## half-Heusler BiCoHf
r²SCAN, intrinsic part, bands filled at 300 K results
σSH (r2SCAN, spin ∥ spin current): 0 ħ/e S/cm
r2SCAN SHC: -3 ħ/e S/cm